MoOF4 adsorbed on a full inhibitor layer of bis(dimethylamino)dimethylsilane (bound by SiMe2(NMe2)2 + H* → SiC4H12N* + C2H7N; 1.8 per nm²) on amorphous Al$_{2}$O$_{3}$ film surface with an areal OH density of 7.2/nm² (cell footprint 1.11 nm²) was studied in HSE06-D3(BJ)//r²SCAN+rVV10 (remark: not checked against measurements; includes a rearrangement of the surface; one patch of a glass that a learned potential made; the slab has a lower form), where its non-dissociative adsorption energy (negative if bound) equals -1.38 eV. Within optB88-vdW//r²SCAN+rVV10, isopropoxodimethylaluminium adsorbed on methylated a-SiO$_{2}$ slab modeling SiOCH, bearing 2.8 Si-CH$_{3}$ groups and 1.4 OH groups per nm² (cell footprint 1.45 nm²) (remark: not checked against measurements; one patch of a glass that a learned potential made; the slab may have a lower form) is found to have a non-dissociative adsorption energy (negative if bound) of -1.40 eV. Butylphosphonic acid adsorbed on Cu2O(100) with 5.6 bridging OH per nm² (a model of copper's native oxide) (1.43 nm² cell) was studied in optB88-vdW//r²SCAN+rVV10 (remark: not checked against measurements), where its non-dissociative adsorption energy (negative if bound) equals -1.58 eV. Within rev-vdW-DF2//r²SCAN+rVV10, CF3C2H4SH adsorbed on bare Mo(110) (1.12 nm² cell) (remark: this method missed its lab check on desorption) is found to have a non-dissociative adsorption energy (negative if bound) of -1.71 eV. Within rev-vdW-DF2//r²SCAN+rVV10, methoxytrimethylsilane adsorbed on clean (100) surface of TiN (cell footprint 1.16 nm²) (remark: not checked against measurements) is found to have a non-dissociative adsorption energy (negative if bound) of -0.83 eV. MoO2Cl2 adsorbed on a full inhibitor layer of 3-hexyne (bound by hexyne → C6H9* + ½ H2; 3.0 per nm²), less one molecule per cell, on clean (111) surface of platinum (cell footprint 1.67 nm²) was studied in rev-vdW-DF2//r²SCAN+rVV10 (remark: not checked against measurements), where its non-dissociative adsorption energy (negative if bound) equals -1.12 eV. (dimethylamino)trimethylsilane adsorbed on O-precovered Ru(0001) (θ = 0.25 ML, hcp hollows, 2×2 structure) (cell footprint 1.01 nm²) was studied in rev-vdW-DF2//r²SCAN+rVV10 (remark: not checked against measurements), where its non-dissociative adsorption energy (negative if bound) equals -0.91 eV. SnCl4 adsorbed on Si(100)-(2×1) with H-Si-Si-H surface dimers (one H per dimer atom) (cell footprint 1.18 nm²) was studied in rev-vdW-DF2//r²SCAN+rVV10 (remark: not checked against measurements), where its non-dissociative adsorption energy (negative if bound) equals -0.36 eV. (diisopropylamino)silane adsorbed on a full inhibitor layer of butanethiol (bound by BuSH → C4H9* + S* + ½ H2; 2.7 per nm²), less one molecule per cell, on clean (110) surface of tungsten (cell footprint 1.48 nm²) was studied in r²SCAN+rVV10 (remark: not checked against measurements), where its non-dissociative adsorption energy (negative if bound) equals -3.16 eV. H2 adsorbed on a full inhibitor layer of acetic acid (bound by AcOH → C2H3O2* + ½ H2; 6.7 per nm²) on clean (111) surface of copper (cell footprint 1.48 nm²) was studied in rev-vdW-DF2//r²SCAN+rVV10 (remark: r2SCAN+rVV10 missed its lab check on layers' densities and losses), where its non-dissociative adsorption energy (negative if bound) equals -0.01 eV. Within rev-vdW-DF2//r²SCAN+rVV10, H2 adsorbed on amorphous HfO2 with 6.7 OH per nm², carrying the product of O-H* + RuCp2 → O-Ru(C5H5)* + CpH (cell footprint 1.19 nm²) (remark: not checked against measurements; one patch of a glass that a learned potential made; the reference surface relaxed to a lower form) is found to have a non-dissociative adsorption energy (negative if bound) of -0.22 eV. H2 adsorbed on hydroxylated monoclinic ZrO2(-111), with 4.5 bridging OH per nm², carrying the product of O-H* + Ru(tmm)(CO)3 → O-Ru(CO)3(tmm·H)* (cell footprint 1.33 nm²) was studied in ωB97M-V//r²SCAN+rVV10 (remark: not checked against measurements), where its non-dissociative adsorption energy (negative if bound) equals -0.16 eV. Within ωB97M-V//r²SCAN+rVV10, isopropanol adsorbed on amorphous Si$_{3}$N$_{4}$ with 4.3×10¹⁴ cm⁻² NH$_{2}$ and 4.3×10¹⁴ cm⁻² NH (cell footprint 1.16 nm²) (remark: not checked against measurements; one patch of a glass that a learned potential made; the slab has a lower form) is found to have a non-dissociative adsorption energy (negative if bound) of -0.89 eV. (2,4-dimethylpentadienyl)(ethylcyclopentadienyl)ruthenium adsorbed on AlN(0001) with 3/4 ML NH$_{2}$ and 1/4 ML NH$_{3}$ on the top-layer Al atoms (cell footprint 1.00 nm²) was studied in HSE06-D3(BJ)//r²SCAN+rVV10 (remark: not checked against measurements; crowded by its periodic images; the polar slab has an unscreened field), where its non-dissociative adsorption energy (negative if bound) equals -0.83 eV. Within rev-vdW-DF2//r²SCAN+rVV10, bis(ethylcyclopentadienyl)ruthenium adsorbed on a full inhibitor layer of acetic acid (bound by AcOH + OH* → C2H3O2* + H2O; 5.7 per nm²), less one molecule per cell, on (0001) surface of wurtzite CoO bearing 5.7 bridging OH groups per square nanometre, representing cobalt native oxide (cell footprint 1.40 nm²) (remark: not checked against measurements; this method nearly closes the oxide's gap) is found to have a non-dissociative adsorption energy (negative if bound) of -0.65 eV.